crystal, case, theory, "d_min(Cd–As), q = -1 [angstrom]", "distance of the Cd atom from the lattice site, charge -1 [angstrom]"
CuAu-I GaAlAs₂, "Cd replacing Al, alloy with ordered site occupancies", HSE06, 2.58, 0.01